{"formula": "NbOF", "sg": "P2/m", "xc": "DFT-HSE06", "remark": "the magnetic order is undecided", "largest atomic moment [μB]": 0.50, "magnetisation [T]": 0.00, "lead of parallel spins over the best other order [meV per magnetic atom]": -3}
{"formula": "Ba2Fe3CdAs4", "sg": "P4/nmm", "case": "double counting: fixed, bands: r2scan, kelvin: 600", "xc": "r2SCAN+DMFT at 600 K with a fixed double counting, paramagnetic", "paramagnet's gap by DMFT [eV]": 0.0, "mass enhancement by DMFT": 1.50, "electronic heat capacity coefficient γ by DMFT, per formula unit [mJ/(mol K²)]": 15.1, "paramagnet's largest lasting local moment along one axis by DMFT [μB]": 0.38, "largest instantaneous local moment along one axis by DMFT [μB]": 1.83}
{"formula": "trigonal AuCd₂SbS₄", "sg": "P3̄m1", "xc": "DFT-r2SCAN", "computed band gap [eV]": 0.70}
{"formula": "rhombohedral Sr₂As", "sg": "R3̄m", "xc": "r2SCAN+rVV10", "shear modulus [GPa]": 10, "Young's modulus [GPa]": 26}